Calculated properties

tetragonal ordered Ta<sub>0.6</sub>Nb<sub>0.4</sub>C (I4/mmm), B-for-C substitution (B<sub>C</sub>) (next to 4 Nb and 2 Ta), dopant: B, 10% | DFT-PBEsol | electronic DOS in a window of about ±0.4 eV centered on the Fermi energy 0.331 states/eV per atom
monoclinic Pd<sub>3</sub>CoTiSi<sub>10</sub> (Cm), neutral antisite Pd on the Si sublattice (Pd<sub>Si</sub>) (site 9 of 10), 45 atoms per supercell | DFT-PBE | electronic DOS in a window of about ±0.4 eV centered on the Fermi energy 0.389 states/eV per atom
cubic elemental tantalum (Im-3m), substitutional Mo atom (Mo<sub>Ta</sub>), dopant: Mo, 12.5% | DFT (r2SCAN) | electronic DOS in a window of about ±0.4 eV centered on the Fermi energy 1.149 states/eV per atom
PtNiGeSi (Pm), Ga substituting for Pt (next to 2 Ge, 2 Ni, 2 Pt and 4 Si), 1 in 8 | DFT (r2SCAN) | electronic DOS in a window of about ±0.4 eV centered on the Fermi energy 0.351 states/eV per atom